Q: What does evGW0 give for trigonal InGaSe₃ (P3m1)?
A: The calculated energy band gap is 1.58 eV.

Q: What does r²SCAN give for Ga5N4 (P3m1)?
A: The V/N is 12.4 Å³ per atom.

Task: estimate the r²SCAN+U result for tetragonal MgNi₂O₄ (I4₁/amd).
Answer: Λ50 (r2SCAN+U phonon BTE, 300 K) 78.5 nm and four-phonon contribution to the total scattering rate of heat-carrying phonons at 300 K (BTE, r2SCAN+U) 2.3 %

Task: estimate the r²SCAN+rVV10, for the best-conducting or the mean polarisation result for monoclinic PtTe₄ (C2/m) (remark: above a zero of ε1 at 6.80 eV that is too damped to count).
Answer: energy of the lowest-lying plasmon mode for the most conducting or the mean polarization 18.04 eV

Task: estimate the r²SCAN result for Mg2Cu6Si3 (Ibam).
Answer: ρ 5.78 g/cm³, signed distance to the hull of all other phases (positive above) 234 meV per atom, cohesive energy per atom 3.65 eV/atom and D(EF) 0.26 per eV per atom

Q: What does r²SCAN give for Cs4NbInP4 (P21212)?
A: The shear modulus is 9 GPa and the Young's modulus (Y) is 23 GPa.

Task: estimate the r²SCANh result for rhombohedral Ca₇(CN₂)₃F₈ (R3̄m).
Answer: low-frequency dielectric constant 7.0

Task: estimate the r²SCAN result for orthorhombic MnCoSi₃ (Pbcn).
Answer: magnetization M 0.00 Bohr magnetons per atom